Calculated properties

InP (F-43m), Te on P's site at the In core of the 30° Shockley partial, Burgers vector 1/6⟨112⟩, line along ⟨110⟩, glide plane (111), core structure: glide set, with its core atoms paired along the line, one defect per 16.7 Å of line | r²SCAN | distance from Te to its nearest atom (in the bulk, charge +1) 2.86 Å | Löwdin charge of Te (in the bulk, charge +1) 0.07 e